DFT results

* CrNaSe2 (P-3m1), substitutional cobalt impurity at the chromium site, 1 in every 9 substituted: LDA calculated largest Eg near the Fermi energy 0.520 eV, calculated highest occupied to lowest unoccupied eigenvalue gap 0.520 eV